Simulation summary

Compound & Symmetry & System & Theory & Remark & Result \\
\hline
4H-SiC & P63mc & F on C's site next to interstitial N, 4H polytype, charge +1, spin 1/2, on the hexagonal site of C, about Cs symmetry, nucleus: F with 1 Si at 1.62 Å, part of the defect, 1.96 Å from the atom with the most spin & HSE06 & a lower, rearranged state exists; in a test radical the isotropic part was over 25% off the all-electron value & ¹⁹F hyperfine A-tensor eigenvalue with the smallest absolute value 376 MHz; principal fluorine-19 hyperfine coupling of intermediate magnitude 377 MHz; largest-magnitude principal value of the ¹⁹F hyperfine tensor 890 MHz; core contribution to the ¹⁹F Fermi-contact hyperfine coupling -112 MHz \\
monoclinic hafnium dioxide & - & titanium–vacancy defect pair (Ti_{Hf}–V_{O}), charge +1, spin 1/2, on the O site with 3 Hf at a mean 2.08 Å, about C1 symmetry, nucleus: Hf with 6 O at 2.00 to 2.21 Å, 3.56 Å from the atom with the most spin & r2SCAN on HSE06 geometries & - & ∫(ρ↑ − ρ↓) dV over the atom's Voronoi cell 0.031 electrons \\
dicopper oxide (Cu2O) & #224 & chromium substitutional on copper (Cr_{Cu}) & r2SCAN & - & d_NN(Cr–O) at q = +1 1.94 Å; off-center displacement of Cr (charge state +1) 0.00 Å; d_NN(Cr–O) at q = 0 1.95 Å; off-center displacement of Cr (charge state 0) 0.00 Å \\
(111) BaF2 & - & reaction Ba(CH3)* + F* → Ba vacancy + BaF(CH3)(g) at a top Ba atom (originally bonded to 7 F), 1.48 nm^2 surface supercell & ωB97M-V//r2SCAN+rVV10 & not checked against measurements & energy cost of releasing the etch product from the surface into the gas phase 5.96 eV \\
low-density amorphous InGaZnO4 (5.53 g/cm³) & - & O atom (bonded to 2 Ga at 1.76 to 1.79 Å), quenched structure 5, no defects & r2SCAN & such values missed their lab check; a learned potential made the glass & nuclear quadrupole coupling constant C_Q of ¹⁷O -6.65 MHz; asymmetry parameter η of the electric field gradient tensor 0.52 \\
O vacancy in the vicinity of the a-InGaZnO4/a-Al2O3 interface & - & 6.4 Å into the amorphous InGaZnO4 from interface 1, total charge 0, reaction: the O vacancy + H2 → 2 H on its cations & r2SCAN + transition-state theory with a kT/h prefactor & one path at one site in one model; an end point may not be fully relaxed; more than one step, with one saddle converged; not checked against measurements & lg(k_f/s⁻¹), ZPE-corrected, at 125 °C -4.8; lg(k_f/s⁻¹), ZPE-corrected, at 400 °C 2.7 \\
gaseous MoO(OtBu)4 & - & - & PBE0-D3(BJ) & - & electric dipole moment 0.42 D; HOMO level -7.30 eV; calculated H-L gap 4.70 eV; ZPVE 1330.8 kJ/mol; standard entropy S° at 298 K 767 J/(mol K); wavenumber of the strongest IR-active mode in the harmonic approximation 976 cm-1 \\
perovskite SrTiO3 with 4 Ba for Sr in 8 formula units & - & one quasi-random cell, (001) film at -3% biaxial strain, space group P42mc, pseudocubic axes a ≤ b & r2SCAN+rVV10 & this method missed its lab check; for one orientation of the dopants; the cell is polar, so this may be a frozen ferroelectric's response; r2SCAN+rVV10 missed a lab check of how strain shifts anatase's soft mode; omits the quantum motion that keeps real SrTiO3 non-polar & frequency of the soft mode polarized along a 179 cm-1; soft-mode frequency (E ∥ b) 179 cm-1; ω_soft (E ∥ c) 169 cm-1; soft-mode fraction of the ionic dielectric tensor component ε_ion,aa 0.15; proportion of the ionic dielectric response along b arising from the soft phonon 0.15; soft-mode fraction of the ionic dielectric constant along c 0.41 \\
OsAl & Pm-3m & F migration by the interstitial mechanism, at the highest saddle for diffusion in three dimensions, F next to 2 Al and 3 Os & r2SCAN & - & F Bader charge -0.90 e; volume of the F atom's Bader basin 8.1 Å³ \\
gaseous FeO⁻ & - & anion of: iron monoxide & ωB97M-V//ωB97X-D3(BJ) & spin-contaminated & ground state multiplicity M 4 \\
a free-standing (112) film of 6 cation layers cut from anatase (I41/amd) TiO2 & - & at +2% biaxial strain, bare & r2SCAN+rVV10 & not checked against measurements; the k-mesh can miss a band edge & bulk-referenced electron affinity (average of the two surfaces) 5.61 eV \\
clean Si(100)-p(2×2) surface with asymmetric dimers & - & surface Si atom (bonded to 3 Si, and to Cl of the adsorbate; 0.3 Å below the adsorbate-free surface's top heavy atom; one of 2 alike) beside reacted ZrCl4 (split into Cl2Zr (on Si) and 2 × Cl (on Si)), surface coverage 0.85 nm⁻² & r2SCAN on r2SCAN+rVV10 geometries & other products may be lower & ground-state QTAIM charge of Si 0.64 e; Bader charge on core-ionised Si, counting the hole's positive charge -0.50 e; difference between the highest and lowest initial-state Si 2p3/2 shifts of like atoms 0.18 eV \\
α-quartz silicon dioxide & - & arsenic–boron defect pair (As_{Si}–B_{Si}), charge +1, spin 1/2, about C1 symmetry, nucleus: B with 4 O at 1.38 to 1.51 Å, part of the defect, 1.49 Å from the atom with the most spin & HSE06 & HSE06, which gave the structure, may spread the hole too far; in a test radical the isotropic part was over 25% off the all-electron value & smallest-magnitude ¹¹B A-tensor principal component -17.0 MHz; intermediate-magnitude principal value of the ¹¹B hyperfine tensor -18.8 MHz; ¹¹B principal hyperfine component A_zz (largest in magnitude) -25.6 MHz; core-polarization contribution to the ¹¹B isotropic hyperfine coupling constant 1.89 MHz \\
neutral complex [CrO(O2)2(H2O)] in water & - & roughly pentagonal pyramidal, singlet, ligand bound by 4 O; ligand, in any protonation state: peroxide & ωB97M-V/SMD//B3LYP-D4 with no outer waters & - & intrinsic atomic orbital (IAO) charge of the Cr atom 1.39 e; ⟨q_IAO(O2)⟩ per ligand -0.65 e; IAO charge on the water ligand 0.23 e; O(oxo) IAO charge -0.33 e; IAO charge on the most positive H 0.455 e \\
pristine W(110) & - & Cl atom (in ClMoO2; bonded to Mo, and to W of the surface) of reacted MoO2Cl2 (split into ClMoO2 (on W) and Cl (on W)), surface coverage 0.88 nm⁻² & RPBE ΔSCF on r2SCAN+rVV10 geometries & not checked against measurements; other products may be lower & Cl 2p3/2 XPS chemical shift referenced to Cl bonded to Mo in the free MoO2Cl2 molecule after addition of the adsorbate-free surface's work function -2.83 eV \\
H interstitial in amorphous In-Ga-Zn-O (In:Ga:Zn = 2:1:3) & - & mean across sites & HSE06 & a learned potential made the glass; not checked against measurements; in r2SCAN it would probably ionise first at some sites & lowest single-jump barrier, M–H → M′–H, charge -1 0.79 eV \\
dissociative attachment process e + InHI → H + InI⁻ in the gas phase & - & - & r2SCAN-D4//ωB97X-D3(BJ) & not checked against measurements & 0 K thermochemical threshold energy 0.23 eV \\
gas-phase reaction of Ru(dmbd)(CO)2 with NH3 yielding RuH(dmbd)(NH2)(CO)2 via oxidative addition & - & dmbd: 2,3-dimethylbutadiene & PBE0-D3(BJ)//ωB97X-D3(BJ) & the same calculation in ωB97M-V missed its lab check on activation energies & 298 K activation enthalpy for the singlet channel measured from the separated-reactant asymptote 75.2 kJ/mol \\
interstitial N atom at the coincidence interface formed by the Al3Sc(111) and Ru(0001) surfaces & - & A = 0.87 nm² per solute, coincidence lattice of 3:13 surface meshes, azimuthal rotation 16.1°, Ru strained by 2.7% and 2.7% & PBEsol & not checked against measurements; an idealized interface, with no sites tried inside the Ru & ground-state-site segregation energy from an interstitial site in bulk Al3Sc (negative if energetically favourable) -0.62 eV \\
bare Mo(110) & - & reaction Ru(tmm)(CO)3 → Ru(tmm)(CO)2* + CO* (Ru(tmm)(CO)3 = tricarbonyl(trimethylenemethane)ruthenium) at a full inhibitor layer of trimethoxy(propyl)silane (bound by Si(nPr)(OMe)3 → SiC5H13O2* + CH2O* + ½ H2; 2.0 per nm²), less one molecule per cell,, 1.54 nm² cell & r2SCAN+rVV10 & the inhibitors move aside, over an unknown barrier & reacting Ru–C bond distance at the saddle point 2.67 Å; reacting Ru–Mo bond distance at the saddle point 2.72 Å; reacting C–Mo bond distance at the saddle point 2.56 Å \\
disordered RuO2 layer on Ru(0001), with 3.8 OH per nm² (a model of ruthenium's native oxide) & - & reaction Ru(tmm)(CO)3 → Ru(tmm)(CO)2* + CO (Ru(tmm)(CO)3 = tricarbonyl(trimethylenemethane)ruthenium) at a full inhibitor layer of (dimethylamino)trimethylsilane (bound by SiMe3(NMe2) + H* → SiC3H9* + C2H7N; 2.5 per nm²), 1.57 nm² cell, gas at 10 Pa & transition-state theory on rev-vdW-DF2//r2SCAN+rVV10 & not checked against measurements; a surface atom is drawn up, over an unknown barrier; from a constrained structure, not a true saddle; its electronic state is in doubt; one patch of a glass that a learned potential made; the true top may be higher; with estimated vibrations & Arrhenius activation energy at 250 °C, relative to the adsorbed state 2.24 eV; log10 of the rate constant from the adsorbed state in s⁻¹ at 250 °C -9.2; log10 of the reaction probability at 250 °C -23.7 \\
decomposition of adsorbed SiH4 to adsorbed SiH3 and adsorbed H on silicon-terminated C54 TiSi2(111) with 7.3 preadsorbed chlorine atoms per square nanometer & - & cell cross-section 1.36 nm^2 & harmonic transition-state theory on r2SCAN+rVV10//rev-vdW-DF2 & the same calculation in rev-vdW-DF2 missed its lab check on clean surfaces' barriers; the surface itself rearranges; the layer rearranges into a lower form than its reference; the layer has a lower arrangement that the search missed; counts from the reactant's rearranged layer; the top may be too high, as its layer is in a higher form than the reactant's; may include a further rebuilding of the surface & base-10 logarithm of the forward reaction rate constant in s⁻¹ at 200 °C 4.8; base-10 logarithm of the forward reaction rate constant in s⁻¹ at 300 °C 5.9; base-10 logarithm of the forward reaction rate constant in s⁻¹ at 400 °C 6.6 \\
MoSi2 & I4/mmm & free-standing 1.36 nm thick (110) film, 6 atomic layers, 300 K, current along [1-1-1] & PBEsol on rescaled r2SCAN geometries & not checked against measurements & width-normalized ballistic conductance at ΔE_F = -0.2 eV 6.17 G₀/nm; width-normalized ballistic conductance at ΔE_F = -0.1 eV 5.42 G₀/nm; width-normalized ballistic conductance at ΔE_F = +0.1 eV 6.41 G₀/nm; width-normalized ballistic conductance at ΔE_F = +0.2 eV 6.50 G₀/nm \\
the reaction SiClN(CH3)2* → N(CH3)2* + SiCl* on Si-terminated TiSi(210) (axes b < c < a) & - & - & harmonic transition-state theory on r2SCAN+rVV10//rev-vdW-DF2 & the same calculation in rev-vdW-DF2 missed its lab check on barriers; the saddle has no imaginary mode on a rigid slab & base-10 logarithm of the forward reaction rate constant in s⁻¹ at 200 °C 1.7; base-10 logarithm of the forward reaction rate constant in s⁻¹ at 300 °C 3.9; base-10 logarithm of the forward reaction rate constant in s⁻¹ at 400 °C 5.4; log10 of the site-normalized backward rate constant in s⁻¹ at unit coverages, 300 °C 9.6 \\